Calculated properties

Within HSE06@PBE, ordered MoS<sub>1.25</sub>Se<sub>0.75</sub> [P3m1] is found to have a theoretical E<sub>g</sub>^dir of 1.350 eV. Al2NP [P3m1] (+1.5% biaxial strain in the (0001) plane, other dimensions held) was studied in PBE, where its elastic strain energy equals 5.038 meV per atom and its average in-plane stress (tensile positive) equals 3.621 GPa. MnHfSi [P6<sub>3</sub>/mmc] (on the lattice of BeHfSi) was studied in WC, where its magnetization M equals 0.0 μ_B/atom. Within PBE+D3(BJ), CdBr2 [P63mc] (remark: without LO-TO splitting) is found to have a maximum zone-center phonon frequency (no LO-TO splitting) of 177 1/cm. Within HSE06, sinoite (disilicon dinitride oxide) is found to have a theoretical E<sub>g</sub>^dir of 6.525 eV. Within PBEsol, Ni<sub>4</sub>Bi<sub>3</sub>Sb [P-6m2] (+3% uniaxial strain along [1-100]) is found to have a theoretical band gap E<sub>g</sub> of 0.0 eV. Within PW91, La4Mn3FeSi4 [I-42m] (remark: doubtful: it includes the strain energy of another functional's geometry) is found to have a formation energy of -0.5 eV per atom. Within PBE+D4, Sb<sub>2</sub>SeTe<sub>2</sub> [R3m] (+1.6% biaxial strain in the (0001) plane) is found to have an elastic strain energy of 3.577 meV per atom and an average in-plane stress (tensile positive) of 1.172 GPa. Within SevenNet-l3i5 (machine-learned potential), lanthanum monoselenide [Fm-3m] (on the lattice of LaS) is found to have a modulus of rigidity (Hill average) of 34.00 GPa, a Young's modulus E in the Hill approximation of 92.54 GPa, an elastic modulus C<sub>11</sub> of 268.4 GPa, an elastic modulus C<sub>12</sub> of 31.91 GPa, an elastic modulus C<sub>44</sub> of 9.49 GPa and a Voigt-Reuss-Hill Poisson ratio ν<sub>VRH</sub> of 0.361. A sheet of PtTe2 was studied in PW91 (remark: without LO-TO splitting), where its maximum zone-center phonon frequency (no LO-TO splitting) equals 180 1/cm. Sn6O [P-31m] (at 4 GPa) was studied in GFN1-xTB (tight binding), where its average volume per atom equals 18 A^3/atom. Within PBE, ordered Sn<sub>0.125</sub>Ge<sub>0.875</sub> [Cm] is found to have an average volume per atom of 25 A^3/atom. Within PBE, InHgS [P4/mmm] is found to have a theoretical band gap E<sub>g</sub> of 0.0 eV. Fe<sub>5</sub>Co<sub>2</sub>MnNi<sub>2</sub> [P4/mmm] (-3% uniaxial strain along [100]) was studied in PBEsol, where its density of states N(E) averaged over approximately E<sub>F</sub> ± 0.2 eV equals 1.232 states/eV per atom, its spin polarization near E<sub>F</sub> equals -41.49 %, its maximum local spin moment equals 2.659 Bohr magnetons, its elastic strain energy equals 0.661 meV per atom and its axial stress under uniaxial loading (tensile positive) equals -0.193 GPa. rock-salt rubidium hydride [Fm-3m] (-0.75% biaxial strain in the (001) plane) was studied in PBEsol, where its wavenumber of the lowest-lying optical phonon at the Brillouin zone centre (negative if imaginary) equals 426.1 1/cm. Within HSE06, PbTi<sub>2</sub>SiO<sub>6</sub> [P4mm] (on the lattice of PbTi2GeO6) is found to have a theoretical band gap E<sub>g</sub> of 0.9 eV. cadmium germanium nitride [P3m1] was studied in PET-OMat-S (machine-learned potential), where its elastic modulus C<sub>44</sub> equals 39.79 GPa. Within PBE, ordered Ti<sub>0.5</sub>Hf<sub>0.5</sub>Si [Pmm2] (on the lattice of TiTaSi2) is found to have a density of states N(E) averaged over approximately E<sub>F</sub> ± 0.2 eV of 0.543 states/eV per atom and a ⟨v<sub>F</sub>⟩ of 4.172 10⁵ m/s. wurtzite magnesium telluride (-1% biaxial strain in the (0001) plane) was studied in PBEsol, where its elastic strain energy equals 1.144 meV per atom and its average in-plane stress (tensile positive) equals -0.557 GPa. Within PBE, Li3PS2Se2 [Fmm2] (-4.5% uniaxial strain along [001]) is found to have a theoretical E<sub>g</sub>^dir of 1.613 eV. D022 tantalum trialuminide was studied in WC, where its density of states N(E) averaged over approximately E<sub>F</sub> ± 0.2 eV equals 0.165 states/eV per atom and its ⟨v<sub>F</sub>⟩ equals 3.448 10⁵ m/s. Within r²SCAN, TiWO5 [I4mm] (remark: doubtful: it includes the strain energy of another functional's geometry) is found to have a formation energy of -2.6 eV per atom. Y<sub>2</sub>Al<sub>3</sub>N<sub>5</sub> [I4/mmm] was studied in MACE-MPA-0 (machine-learned potential), where its formation energy equals -1.2 eV per atom. Within r²SCAN, wurtzite CdSe [P63mc] (+2.4% biaxial strain in the (0001) plane, other dimensions held) is found to have an electron effective mass of 0.09 m_0. Experimentally, unstrained CdSe (P63mc) has an electron mass of 0.13 m_e (at Γ). MgAl [P4/mmm] was studied in PBEsol, where its incompressibility equals 58 GPa. Within WC, K2S3 [Cmc21] (+1.5% biaxial strain in the (001) plane) is found to have an elastic strain energy of 1.522 meV per atom and an average in-plane stress (tensile positive) of 0.607 GPa. Ag2Cu3NiSn2 [Pm] (+3% uniaxial strain along [001], other dimensions held) was studied in r²SCAN, where its density of states N(E) averaged over approximately E<sub>F</sub> ± 0.2 eV equals 0.349 states/eV per atom. NbWSe<sub>4</sub> [P-6m2] was studied in rVV10, where its average volume per atom equals 22 A^3/atom. CsCl-type MgAu was studied in SevenNet-0 (machine-learned potential), where its modulus of rigidity (Hill average) equals 11.86 GPa, its Young's modulus E in the Hill approximation equals 33.94 GPa, its elastic modulus C<sub>11</sub> equals 85.57 GPa, its elastic modulus C<sub>12</sub> equals 80.63 GPa and its elastic modulus C<sub>44</sub> equals 28.75 GPa. ordered Mg<sub>0.5</sub>Zn<sub>0.5</sub>Se [P3m1] was studied in MACE-MPA-0 (machine-learned potential), where its wavenumber of the lowest-lying optical phonon at the Brillouin zone centre (negative if imaginary) equals 41.13 1/cm. Within PBEsol, Pb<sub>5</sub>C<sub>3</sub>Ge<sub>2</sub> [P3m1] (at 3 GPa) is found to have an average volume per atom of 22 A^3/atom. Within rev-vdW-DF2, silicon carbide [P3m1] is found to have a density of states N(E) averaged over approximately E<sub>F</sub> ± 0.2 eV of 0.176 states/eV per atom.